DFT results

transition-state theory on r²SCAN+rVV10 gives a single W adatom on Al(111) with In in a quarter of its top layer (remark: not checked against measurements; a lower route may have been missed; the adatom is metastable, as it's lower once it enters or rearranges the surface; functionals disagree on its spin; the added element's arrangement is assumed; the prefactor is assumed, and may be tenfold off) an atomic exchange rate per path, adatom with surface atom, at 25 °C of 4.7 s⁻¹, an atomic exchange rate per path, adatom with surface atom, at 100 °C of 1600 s⁻¹, an atomic exchange rate per path, adatom with surface atom, at 250 °C of 1.3e+06 s⁻¹ and an atomic exchange rate per path, adatom with surface atom, at 400 °C of 6e+07 s⁻¹.
transition-state theory on PBEsol with r²SCAN+rVV10's prefactor predicts that the Co monomer on Ta(110) with a quarter of the first-layer atoms replaced by Ru (remark: not checked against measurements; may be too low, as the atom has already sunk at this saddle; the added element's arrangement is assumed; the prefactor is assumed, and may be tenfold off) has an atomic exchange rate per path, adatom with surface atom, at 25 °C of 1100 s⁻¹, an atomic exchange rate per path, adatom with surface atom, at 100 °C of 88000 s⁻¹, an atomic exchange rate per path, adatom with surface atom, at 250 °C of 1.3e+07 s⁻¹ and an atomic exchange rate per path, adatom with surface atom, at 400 °C of 2.2e+08 s⁻¹.
transition-state theory on RPBE with PBEsol's prefactor predicts that a Zr adatom on Rh(110) (remark: the same calculation in r2SCAN+rVV10 missed its lab check on barriers; the adatom is metastable, as it's lower once it enters or rearranges the surface; the prefactor is assumed, and may be tenfold off) has an atomic exchange rate per path, adatom with surface atom, at 25 °C of 1.9e+06 s⁻¹, an atomic exchange rate per path, adatom with surface atom, at 100 °C of 2.9e+07 s⁻¹, an atomic exchange rate per path, adatom with surface atom, at 250 °C of 6.4e+08 s⁻¹ and an atomic exchange rate per path, adatom with surface atom, at 400 °C of 3.6e+09 s⁻¹.
transition-state theory on r²SCAN+rVV10 with RPBE's prefactor gives a single Ti adatom on Fe(100) (remark: this method missed its lab check on barriers; functionals disagree on its spin; the prefactor is assumed, and may be tenfold off) an atomic exchange rate per path, adatom with surface atom, at 25 °C of 8.6e-06 s⁻¹, an atomic exchange rate per path, adatom with surface atom, at 100 °C of 0.032 s⁻¹, an atomic exchange rate per path, adatom with surface atom, at 250 °C of 380 s⁻¹ and an atomic exchange rate per path, adatom with surface atom, at 400 °C of 69000 s⁻¹.
transition-state theory on PBEsol with r²SCAN+rVV10's prefactor predicts that a single Nb adatom on Ag(100) (remark: the same calculation in r2SCAN+rVV10 missed its lab check on barriers; the prefactor is assumed, and may be tenfold off) has an atomic exchange rate per path, adatom with surface atom, at 25 °C of 7200 s⁻¹, an atomic exchange rate per path, adatom with surface atom, at 100 °C of 380000 s⁻¹, an atomic exchange rate per path, adatom with surface atom, at 250 °C of 3.6e+07 s⁻¹ and an atomic exchange rate per path, adatom with surface atom, at 400 °C of 4.4e+08 s⁻¹.
transition-state theory on r²SCAN+rVV10 predicts that an isolated Co atom adsorbed on Ru(0001) covered by two pseudomorphic Al overlayers (remark: not checked against measurements; the adatom is metastable, as it's lower once it enters or rearranges the surface; the added element's arrangement is assumed; the prefactor is assumed, and may be tenfold off; only a scale, as the barrier is under 3 kT) has an atomic exchange rate per path, adatom with surface atom, at 25 °C of 3.9e+12 s⁻¹, an atomic exchange rate per path, adatom with surface atom, at 100 °C of 3.8e+12 s⁻¹, an atomic exchange rate per path, adatom with surface atom, at 250 °C of 3.8e+12 s⁻¹ and an atomic exchange rate per path, adatom with surface atom, at 400 °C of 3.8e+12 s⁻¹.
transition-state theory on RPBE with r²SCAN+rVV10's prefactor gives a Mn adatom on Pt(100) (remark: the same calculation in r2SCAN+rVV10 missed its lab check on barriers; the prefactor is assumed, and may be tenfold off) an atomic exchange rate per path, adatom with surface atom, at 25 °C of 2600 s⁻¹, an atomic exchange rate per path, adatom with surface atom, at 100 °C of 180000 s⁻¹, an atomic exchange rate per path, adatom with surface atom, at 250 °C of 2.3e+07 s⁻¹ and an atomic exchange rate per path, adatom with surface atom, at 400 °C of 3.4e+08 s⁻¹.